AMSET without the carriers' screening of phonons (r2SCAN's bands fitted to HSE06's, with spin-orbit coupling) predicts that Tl₂CdSiTe₄ (I4̄2m) (temperature: 600, bands: hse06, carriers: electrons, doping: 19) has an n-type Seebeck coefficient S (10¹⁹ cm⁻³, 600 K, AMSET) of -355 μV/K, a peak n-type thermoelectric power factor S²σ at 600 K from AMSET of 6.9 μW/(cm K²), a (S²σ)_max along the best-performing axis (n-type, T = 600 K, AMSET) of 9.0 μW/(cm K²), an n-type power factor anisotropy at 600 K (AMSET, best-axis peak over worst-axis value at the same doping) of 1.6 and a ZT at optimal n-type doping (T = 600 K, assumed κL) of 0.28.
AMSET without the carriers' screening of phonons (r2SCAN's bands fitted to HSE06's, with spin-orbit coupling) predicts that Ag₂CdNiO₄ (P2/c) (temperature: 600, bands: hse06, carriers: electrons, doping: 19) has an n-type Seebeck coefficient S (10¹⁹ cm⁻³, 600 K, AMSET) of -403 μV/K, a peak n-type thermoelectric power factor S²σ at 600 K from AMSET of 17.3 μW/(cm K²), a (S²σ)_max along the best-performing axis (n-type, T = 600 K, AMSET) of 22.3 μW/(cm K²), an n-type power factor anisotropy at 600 K (AMSET, best-axis peak over worst-axis value at the same doping) of 1.6 and a ZT at optimal n-type doping (T = 600 K, assumed κL) of 0.71.
AMSET without the carriers' screening of phonons (r2SCAN's bands fitted to HSE06's, with spin-orbit coupling) gives Cu₃AuO₂ (I4₁32) (temperature: 600, bands: hse06, carriers: electrons, doping: 19) an n-type Seebeck coefficient S (10¹⁹ cm⁻³, 600 K, AMSET) of -361 μV/K, a peak n-type thermoelectric power factor S²σ at 600 K from AMSET of 8.1 μW/(cm K²), a (S²σ)_max along the best-performing axis (n-type, T = 600 K, AMSET) of 8.1 μW/(cm K²), an n-type power factor anisotropy at 600 K (AMSET, best-axis peak over worst-axis value at the same doping) of 1.0 and a ZT at optimal n-type doping (T = 600 K, assumed κL) of 0.38.
AMSET without the carriers' screening of phonons (r2SCAN's bands fitted to HSE06's, with spin-orbit coupling) gives As₂Te₂Se (P2₁/c) (temperature: 600, bands: hse06, carriers: electrons, doping: 19) an n-type Seebeck coefficient S (10¹⁹ cm⁻³, 600 K, AMSET) of -416 μV/K, a peak n-type thermoelectric power factor S²σ at 600 K from AMSET of 17.7 μW/(cm K²), a (S²σ)_max along the best-performing axis (n-type, T = 600 K, AMSET) of 28.1 μW/(cm K²), an n-type power factor anisotropy at 600 K (AMSET, best-axis peak over worst-axis value at the same doping) of 2.2 and a ZT at optimal n-type doping (T = 600 K, assumed κL) of 0.70.